Computed values

Task: estimate the DFT (PBEsol) result for a 5-atom Al cluster on CH3-terminated Si(111), with one CH3 per top-layer Si atom (lowest form found, unreacted with the surface) (remark: the same calculation in r2SCAN+rVV10 missed its lab check).
Answer: binding energy per atom relative to isolated adatoms (positive = bound) 1.75 eV, dissociation energy for loss of one atom as an isolated adatom 2.59 eV, formation energy per metal atom (reference: bulk metal) 1.80 eV, cluster binding energy per atom with respect to atoms in vacuum (> 0 if bound) 2.01 eV and E_3 + E_2 − EN (adsorbed clusters, N the total number of atoms) 3.34 eV

Q: What does RPBE give for a cluster of 4 rhodium atoms on the ruthenium (0001) surface with a quarter monolayer of oxygen ordered (2×2) in hcp hollow sites (lowest form found, unreacted with the surface) (remark: the same calculation in r2SCAN+rVV10 missed its lab check; a larger cell may hold a lower, longer shape; rests on an intact structure that is metastable against reacting with the surface)?
A: The binding energy per atom relative to isolated adatoms (positive = bound) is 0.47 eV, the dissociation energy for loss of one atom as an isolated adatom is 0.57 eV, the formation energy per metal atom (reference: bulk metal) is 1.04 eV, the cluster binding energy per atom with respect to atoms in vacuum (> 0 if bound) is 3.95 eV and the E_2 + E_2 − EN (adsorbed clusters, N the total number of atoms) is 0.76 eV.